Calculated properties

The band of the bend of GeH bonded to three Si (2 modes per cell) at the reacting site after the step Cl* + H* → HCl(g) (with one atom from each of two neighbouring top atoms that aren't dimerised (SiH-Cl and GeH-H); each site atom also has an outer H) on Si(001)-(2×1):H surface (termination intact outside the sites involved) (2.4 nm² cell) was studied in r2SCAN+rVV10 (remark: not checked against measurements; this method's intensities are noisy on Si and Ge, and weak ones by twofold or more; the product may have lower forms), where its out-of-plane IR intensity per cell equals 0.2 km/mol.
Substitutional N on the O site in MgO (charge +1, spin 1, about D3d symmetry, nucleus: Mg with 5 O at 2.01 to 2.10 Å and 1 N at 2.22 Å, 2.22 Å from the atom with the most spin, mean of 6 alike) was studied in r2SCAN on HSE06 geometries, where its CQ(²⁵Mg) equals 1.24 MHz and its spin density integrated over the atom's Voronoi cell equals 0.008 electrons.
Within LAK on r2SCAN geometries, a Ga atom (bonded to 4 O; 3.02 Å from the defect) at an O vacancy (charge +2; the missing O was bonded to 1 In, 1 Ga and 2 Zn; nearest metals In at 2.4 Å, Zn at 2.5 Å, Zn at 2.8 Å, Ga at 3.0 Å and Ga at 3.3 Å) in amorphous mixed oxide of indium, gallium and zinc in the atomic proportions 1:3:2 (remark: such values missed their lab check; a learned potential made the glass) is found to have a ⁷¹Ga quadrupole coupling constant (C_Q) of 22.3 MHz.
the reaction CO2* → CO* + O* on Al-terminated RuAl(100) precovered with 16.7 O per nm² (1.07 nm² cell) was studied in RPBE//rev-vdW-DF2 (remark: the layer has a lower arrangement that the search missed; the surface itself rearranges; the layer rearranges into a lower form than its reference; a reactant or product has no intact minimum), where its saddle-point energy with respect to the gaseous reactant equals -0.82 eV and its change in transition-state energy from the clean surface, with both energies relative to the gas equals -0.72 eV.
an isolated pair of neutral Pd and Xe atoms (lowest electronic state found, spin-unrestricted) was studied in scalar-relativistic LDA (remark: unlike r2SCAN's), where its number of spin-up minus spin-down electrons with the atoms 0.5 Å apart equals 0.00 and its number of spin-up minus spin-down electrons with the atoms 0.7 Å apart equals 2.
Within PBEsol (partly with r2SCAN force constants) + T-matrix and Boltzmann transport, substitutional Zn on the Ga site in α-Ga2O3 (charge -1, no free-carrier scattering, averaged over directions) (remark: the same calculation in r2SCAN missed its lab check on dopants that give free carriers; the defect's scattering is probably a little low) is found to have a defect concentration for a 10% reduction in lattice thermal conductivity at 300 K of 4.7e+20 per cm³.
HfCp(NMe2)3 adsorbed on bare RuO2(110) (coverage 0.85 per nm², intact) was studied in r2SCAN+rVV10 (remark: the slab's magnetism is unchecked; the slab's magnetism is probably much exaggerated; at best metastable, as a reacted form is lower in r2SCAN+rVV10), where its surface distortion energy equals 0.96 eV, its distortion energy of the adsorbate, E_dist,ads equals 4.23 eV, its interaction energy (E_int) of the distorted fragments, adsorbate and surface equals -7.78 eV and its adsorption energy contribution from nonlocal vdW correlation equals -1.31 eV.
Methoxo(methyl)bis(methylcyclopentadienyl)hafnium adsorbed on a full inhibitor layer of bis(dimethylamino)dimethylsilane (bound by SiMe2(NMe2)2 + H* → SiC4H12N* + C2H7N; 1.7 per nm²) on amorphous HfO2 with 6.7 OH per 100 Å² of surface (1.19 nm² cell) was studied in r2SCAN+rVV10 (remark: one patch of a glass that a learned potential made), where its closest H···H contact between the adsorbed molecule and the inhibitor layer equals 1.97 Å, its vertical distance of the precursor's Hf above the undisturbed layer's highest heavy atom equals 0.8 Å and its sum of the Bader net atomic charges over the adsorbed molecule equals 0.00 e.
a shorted metal-ferroelectric-metal structure of Pca2_1 Hf0.5Zr0.5O2(111) with Ru(0001) as top and bottom electrodes (6 cation planes thick, ordered alloy, hcp Ru strained to fit the film, abrupt single-domain model, polarization counted from cubic fluorite, with Nb in place of all the outermost cations and 1/2 O added for each outermost cation at its top interface) was studied in TASK on r2SCAN+rVV10 geometries (remark: not checked against measurements; such voltages were far off in lab checks, mostly with the wrong sign), where its built-in potential at zero displacement field (top minus bottom electron barrier) equals -0.43 V.
Hf0.5Zr0.5O2, tetragonal, S.G. P42/nmc, cation sites 12.5% Gd and 12.5% Nb (stress-free, one quasi-random Hf12Zr12Gd4Nb4O64 cell) was studied in HSE06 hybrid DFT (remark: not checked against measurements; the tetragonal cell is distorted, and is tetragonal only on average), where its average high-frequency dielectric constant ε∞ equals 4.62.
gaseous W(C2H4)(CO)5 (name: pentacarbonyl(ethylene)tungsten) was studied in PBE0-D3(BJ)//ωB97X-D3(BJ) (remark: not checked against measurements; the ion is at best metastable), where its adiabatic electron affinity (AEA) equals 0.56 eV and its vertical electron detachment energy of the anion equals 1.15 eV.
Within rev-vdW-DF2, the elementary step cyclo[C(CHCH)CHCHCHCH]* → cyclo[C(CHC)CHCHCHCH]* + H* on the Mo(110) surface (remark: not checked against measurements) is found to have a ΔE_rxn (species adsorbed separately) of -0.25 eV.